Calculated properties

When thermal ALD of NiAl on Al/Ni-terminated NiAl(110) from Ni(iPr-amd)2, then Al(C2H5)3 (doses: 10 Pa for 2 s then 100 Pa for 10 s, with 5 s purges, iPr-amd: N,N'-diisopropylacetamidinate) is calculated with a mean-field microkinetic model on rev-vdW-DF2 (worse than guessing on published processes) (remark: this model missed its lab check; the precursor already loosens a ligand as it lands; the model has no sink for the precursor's carbon, so any that stays limits growth; no growth of NiAl, with solid C favoured; that may be false, as this functional puts deposition too far uphill), the net Al growth per cycle (100 °C) is 0.00 atoms/nm² and the net Ni growth per cycle (100 °C) is 0.00 atoms/nm².
When thermal ALD of Ni2Al3 on Al-terminated Ni2Al3(10-11) from Ni(dmap)2, then Al(CH3)3, then H2 (doses: 10 Pa for 2 s then 100 Pa for 10 s then 100 Pa for 10 s, with 5 s purges, dmap: 1-dimethylamino-2-propoxide) is calculated with a mean-field microkinetic model on rev-vdW-DF2 (worse than guessing on published processes) (remark: this model missed its lab check; growth from the precursor alone may be false; the precursor already loosens a ligand as it lands; the model has no sink for the precursor's carbon, so any that stays limits growth; saturation is unsure, as dense layers rebuild the surface; no growth of Ni2Al3, with solid C favoured; that may be false, as this functional puts deposition too far uphill), the net Al growth per cycle (200 °C) is 0.047 atoms/nm² and the net Ni growth per cycle (200 °C) is 0.077 atoms/nm².
We ran a mean-field microkinetic model on r²SCAN+rVV10//rev-vdW-DF2 (worse than guessing on published processes) on thermal ALD of CuAl on Al/Cu-terminated η2-CuAl(001) (axes b < c < a) from [Cu(Me-amd)]2, then AlH3(N(CH3)3) (doses: 10 Pa for 2 s then 100 Pa for 10 s, with 5 s purges, Me-amd: N,N'-dimethylacetamidinate) (remark: this model missed its lab check; growth from the precursor alone may be false; the precursor already loosens a ligand as it lands; the model has no sink for the precursor's carbon, so any that stays limits growth; growth, off the film's composition; the co-reactant alone keeps depositing its own metal) and found that its net Al growth per cycle (100 °C) is 0.32 atoms/nm² and its net Cu growth per cycle (100 °C) is 0.68 atoms/nm².
We ran a mean-field microkinetic model on RPBE//rev-vdW-DF2 (worse than guessing on published processes) on thermal ALD of CoAl on Al/Co-terminated CoAl(110) from Co(tmeda)Cl2, then AlH(CH3)2 (doses: 10 Pa for 2 s then 100 Pa for 10 s, with 5 s purges, tmeda: tetramethylethylenediamine) (remark: this model missed its lab check; the model has no sink for the precursor's carbon, so any that stays limits growth; no growth of CoAl, with solid C favoured; that may be false, as this functional puts deposition too far uphill; the co-reactant alone keeps depositing its own metal) and found that its net Al growth per cycle (300 °C) is 0.63 atoms/nm² and its net Co growth per cycle (300 °C) is 0.00 atoms/nm².